{"compound": "CH3NCH2* → CH2NCH2* + H* on N/Ti-terminated TiN(100)", "method": "rev-vdW-DF2", "remark": "not checked against measurements", "reaction energy (each species adsorbed separately) [eV]": 0.83}
{"compound": "the reaction CH3CH(CH2)OH* → CH3C(CH2)OH* + H* on Mo(110)", "method": "optB88-vdW//rev-vdW-DF2", "remark": "not checked against measurements", "reaction energy (each species adsorbed separately) [eV]": -0.45}